{"formula": "LiTl7Sn8P8S32", "sg": "P1", "xc": "HSEsol", "computed energy band gap [eV]": 2.21}
{"formula": "SrAu2As4", "sg": "Fddd", "xc": "r2SCAN meta-GGA", "ΔHf [eV per atom]": -0.44}
{"formula": "CuAl35As36", "sg": "P-3m1", "xc": "r2SCAN meta-GGA", "atomic volume [Å^3/atom]": 18.0}
{"formula": "Sr3Al3Ge2SbO14", "sg": "P321", "xc": "HSE06 hybrid DFT", "smallest vertical energy difference, up to 5 eV, between the electron band and the next band near the conduction band edge in HSE06 [eV]": 2.28}